## orthorhombic EuCdGeS$_4$ (space group Ama2)
DFT (PBE) results
local spin moment on Eu: 6.79 Bohr magnetons